First-principles data

Formula & Space group & Method & E$_{mix}$ (ref. BaMgAg and SrMgAg, both I4/mmm) [meV atom⁻¹] \\
\hline
BaSrMg2Ag2 & Fmm2 & PET-OMat-S (machine-learned potential) & 1.513 \\